Calculated properties

rVV10+U predicts that the Pd_Cu defect in wurtzite-stannite Cu2MnSiSe4 (1 in 8) has a net magnetic moment of the simulation cell (spin only) of 19 μB and a largest local spin magnetic moment μ_spin of 4.521 μB.
LDA predicts that Co substituting for Ti in TiS3 (space group P21/m) (12.5% Co) (remark: doubtful: the moment doesn't fit the electron count, so bands are partly filled on this k-mesh) has a net magnetic moment of the simulation cell (spin only) of 0.745 μB and a largest local spin magnetic moment μ_spin of 0.422 μB.
PBEsol gives the Sb_Si defect (site 2 of 2) in SiO2 (space group Cc) (1 in 12) a net magnetic moment of the simulation cell (spin only) of 1 μB and a largest local spin magnetic moment μ_spin of 0.198 μB.
r²SCAN predicts that the N_O defect (next to 2 In and 1 Sc) in K2ScInO4 (space group P2/m) (1 in 16) has a net magnetic moment of the simulation cell (spin only) of 1 μB and a largest local spin magnetic moment μ_spin of 0.729 μB.